First-principles data

orthorhombic K<sub>2</sub>CuNbS<sub>4</sub> [Fddd], zinc-on-copper substitution (Zn<sub>Cu</sub>), site fraction 1/4; hybrid DFT (HSE06); computed largest energy gap near the Fermi level: 2.268 eV; computed energy gap between occupied and unoccupied states: 0.417 eV; total magnetization of the cell: 1 μB; largest on-site spin moment: 0.615 μB